Formula & Case & Functional & Remark & Shortest Co-C distance (center to ligand) [Å] & Longest Co-C distance (center to ligand) [Å] & Co-N distance [Å] & Cp-Co-N angle [degrees] \\
\hline
gaseous CoCp(NCMe) & name: (acetonitrile)(cyclopentadienyl)cobalt & ωB97X-D3(BJ) & a ground state's spin is unsure & 2.210 & 2.258 & 1.942 & 176 \\